## MgVBr4 (P2/m, no. 10)
evGW@r2SCAN results
calculated electronic band gap: 4.8 eV